DFT results

revTPSS run on GeIn3Sb3Sn2 in R3, #146 (remark: doubtful: it includes the strain energy of another functional's geometry) finished: energy of mixing from InSnSb and InGeSb in the P3m1 structure = 6.766 meV/atom